Simulation summary

initially bare Rh(100), after adsorbing 13.9 S per nm², 1.15 nm² cell; r2SCAN+rVV10 (remark: a rebuilt layer, which a real surface needn't reach; from a provisional projection; its electronic state is in doubt; r2SCAN+rVV10's magnetism here may be an artefact); avg. ICOHP (Rh–Rh back bonds, intact), before modification, surface Rh binding 2 added S: -1.18 eV; post-modification mean ICOHP of surviving Rh-Rh back bonds at surface Rh bonded to 2 added S: -1.10 eV